* orthorhombic LuPtSi [Fdd2, orthorhombic]: vdW-DF-cx near-Fermi-level density of states (DOS, window half-width ≈ 0.4 eV) 0.568 states/eV per atom
* tetragonal Y2ScZn [P4mm, tetragonal]: PBEsol near-Fermi-level density of states (DOS, window half-width ≈ 0.4 eV) 1.250 states/eV per atom
* hexagonal La2PdCuGe2 [P-6m2, hexagonal], Si incorporated on the Ge sublattice (next to 3 Pd), with 25% silicon: MVS near-Fermi-level density of states (DOS, window half-width ≈ 0.4 eV) 0.454 states/eV per atom
* tetragonal Ru2CoAl3 [I4/mmm, tetragonal]: HSE06 near-Fermi-level density of states (DOS, window half-width ≈ 0.4 eV) 0.356 states/eV per atom, polycrystalline shear modulus in the Voigt-Reuss-Hill approximation 135.2 GPa, modulus of elasticity (Hill average) 335.4 GPa, elastic tensor component C11 399.5 GPa, elastic tensor component C12 118.9 GPa, elastic tensor component C13 126.6 GPa
* Sc4CoPd2Zn [R-3m], neutral Sc vacancy (next to 1 Co, 4 Pd, 6 Sc and 3 Zn), 32-atom cell: HSE06 near-Fermi-level density of states (DOS, window half-width ≈ 0.4 eV) 0.444 states/eV per atom
* tetragonal PdAl5 [I4/mcm, tetragonal], neutral Al vacancy (10-fold site), 48-site supercell: HSE06 near-Fermi-level density of states (DOS, window half-width ≈ 0.4 eV) 0.256 states/eV per atom
* orthorhombic Sc4Ga3Si [Pmm2, orthorhombic], neutral Si vacancy, 32-site supercell: HSE12s near-Fermi-level density of states (DOS, window half-width ≈ 0.4 eV) 0.621 states/eV per atom
* monoclinic Hf5NbIn2 [C2/m, monoclinic], Mg incorporated on the In sublattice, substituted fraction x = 1/8: PBEsol (remark: doubtful: it relaxed to a cell whose proportions differ from the given one's by over 8%) near-Fermi-level density of states (DOS, window half-width ≈ 0.4 eV) 0.929 states/eV per atom
* NiAg6Zn [P4/mmm]: PBEsol near-Fermi-level density of states (DOS, window half-width ≈ 0.4 eV) 0.403 states/eV per atom
* hexagonal URhAl [P-62m, hexagonal], Ir incorporated on the Rh sublattice (next to 6 Al and 3 U), substituted fraction x = 1/9: HISS near-Fermi-level density of states (DOS, window half-width ≈ 0.4 eV) 0.440 states/eV per atom, spin polarization near the Fermi level 3.39 %, cell spin magnetic moment 20.32 μB, largest atomic spin magnetic moment 1.992 μB
* triclinic Rb4Fe2S5 [P-1, triclinic], neutral Cu at an interstitial site, 44-site supercell: r2SCAN (remark: not the ground state) near-Fermi-level density of states (DOS, window half-width ≈ 0.4 eV) 0.256 states/eV per atom, spin polarization near the Fermi level 34.40 %, cell spin magnetic moment 37.66 μB, largest atomic spin magnetic moment 3.673 μB
* triclinic Pt4SSe6Te [P1, triclinic], Sb incorporated on the S sublattice, substituted fraction x = 1/4: rVV10 near-Fermi-level density of states (DOS, window half-width ≈ 0.4 eV) 0.316 states/eV per atom